First-principles data

C7H8ClNO (space group P21/c) by r2SCAN + SOC => spin-splitting energy ΔE (VB) 0.00 meV, spin-splitting coefficient αVB 0.00 eV Å, spin-splitting energy ΔE (CB) 0.00 meV, spin-splitting parameter α of the conduction band 0.00 eV Å
Y3ScRh8 (space group R3m) by r2SCAN => λ at the reflectance dip 530 nm, R_min at the reflectivity dip 61 %
LaRh2In (space group P4/mmm) by r2SCAN => formation energy from the elements -0.65 eV/atom
Ga1 Pd12 Sb3 (space group P4/mmm) by r2SCAN => nearest-neighbour bond length d(Pd–Ga) 2.75 angstrom, closest Pd–Pd contact distance 2.75 angstrom, nearest-neighbour bond length d(Pd–Sb) 2.79 angstrom
Fe1 Rh1 Si2 Zr1 (space group I-4m2) by r2SCAN => theoretical Eg 0.00 eV
BaCu2F6 (space group P21/m) by HSE06 => theoretical Eg 4.76 eV
La2 Mg1 S3 (space group P-3m1) by r2SCAN => theoretical Eg 0.00 eV
Al1 Gd3 S7 Zn1 (space group P63) by r2SCAN => theoretical slope of the minimum direct gap vs. ln(V/V0) -1.11 eV, logarithmic volume derivative of the magnetic moment 0.01, bulk modulus under hydrostatic loading 57.0 GPa
Co1 Ta1 V1 (space group Amm2) by r2SCAN => mean net atomic charge of Ta from Bader analysis 0.60 e, mean net atomic charge of V from Bader analysis 0.39 e, mean net atomic charge of Co from Bader analysis -0.99 e
Nb2NiGa3 (space group P63/mmc) by r2SCAN => lightness (L*) 78, redness (a*) -1, colour coordinate b* 4, C* (CIELAB color) 4
Ag6 F12 Ti1 (space group R-3) by r2SCAN => (ρλ)_max (worst transport axis) 224 ×10⁻¹⁶ Ω m², degree of spin polarization of the current -100 %
Rb2ZnTiS4 (space group Fddd) by r2SCAN => Eg (r2SCAN, no SOC) 2.65 eV
Mg1 Rh1 Zn1 (space group Imma) by r2SCAN => width of the hyperbolic frequency range 0.00 eV, interband ε2 averaged over 800–2500 nm 28
Be1 Cr1 Dy3 S7 (space group P63) by HSE06 (remark: 4f levels left out) => theoretical Eg 2.10 eV
In1 La1 Ni1 Rh1 (space group Pmma) by r2SCAN => mean atomic volume 20.3 Å³ per atom
Mg1 N4 Nb1 Sc2 (space group P2/m) by r2SCAN => mean atomic volume 10.8 Å³ per atom
Ca1 La2 Rh4 Sn3 (space group P-4m2) by r2SCAN => 450 nm reflectance 51 %, 550 nm reflectance 53 %, 633 nm reflectance 49 %, 650 nm reflectance 48 %
Y3CuAu2Cd2In (space group Amm2) by r2SCAN => (ρλ)_max (worst transport axis) 28.8 ×10⁻¹⁶ Ω m²
Pd2NiSi (space group Cmcm) by r2SCAN => nearest-neighbour bond length d(Ni–Si) 2.30 angstrom, nearest-neighbour bond length d(Pd–Si) 2.46 angstrom
Co1 Mg3 Y1 (space group P21/m) by r2SCAN => Y 4d orbital occupancy per atom 2.6, barycentre of the filled part of the Y 4d band referenced to the Fermi energy -1.62 eV, Co 3d orbital occupancy per atom 8.0, barycentre of the filled part of the Co 3d band referenced to the Fermi energy -1.64 eV
In2 O6 W1 (space group Pnnm) by r2SCAN => E above hull 84 meV atom⁻¹, cohesive energy 5.29 eV/atom, density 7.05 g/cm^3, spin-orbit-corrected formation energy per atom -1.966 eV/atom
Ag2 I8 In1 Pa1 (space group P-1) by r2SCAN+rVV10 => formation energy from the elements -0.67 eV/atom
In1 Ir1 Ti4 (space group C2/m) by r2SCAN => interband imaginary permittivity ε″ at 3 eV 15, interband imaginary permittivity ε″ at 5 eV 9.7
Ca3CuAu6Ge4 (space group Imm2) by r2SCAN => theoretical Eg 0.00 eV
Mn1 Se4 Te1 (space group P2/m) by r2SCAN+rVV10 => formation energy from the elements -0.30 eV/atom
PbCo2SbO6 (space group R3) by r2SCAN+U => E above hull 64 meV atom⁻¹, density 6.56 g/cm^3, spin-orbit-corrected formation energy per atom -1.366 eV/atom
I6 K2 Se1 (space group I4/m) by r2SCAN + SOC => spin-splitting energy ΔE (VB) 0.00 meV, spin-splitting coefficient αVB 0.00 eV Å, spin-splitting energy ΔE (CB) 0.00 meV, spin-splitting parameter α of the conduction band 0.00 eV Å
Ga5 Ir1 Sc1 (space group P4/mmm) by r2SCAN => ⟨V_Bader⟩(Sc) 11.3 Å3, ⟨V_Bader⟩(Ir) 22.3 Å3, ⟨V_Bader⟩(Ga) 17.1 Å3
Ga1 In2 Ni9 (space group P4/mmm) by r2SCAN => shear modulus μ 79.1 GPa, Young's modulus (Y) 207 GPa, Poisson coefficient 0.31, density 9.44 g/cm^3, bulk modulus under hydrostatic loading 181 GPa, universal anisotropy index (5G_V/GR + KV/KR − 6) 1.1
Ba8 N2 Pt1 (space group C2/c) by r2SCAN+rVV10 => mean net atomic charge of Ba from Bader analysis 0.71 e, mean net atomic charge of Pt from Bader analysis -1.73 e, mean net atomic charge of N from Bader analysis -1.86 e
Li1 Na1 Se2 Sn1 (space group C2/m) by HSE06 => theoretical min. direct gap 1.82 eV, theoretical fundamental gap including spin–orbit effects 1.78 eV, theoretical minimum direct band gap with spin-orbit coupling 1.78 eV
TiFeP (space group Pnma) by r2SCAN => compression modulus 168 GPa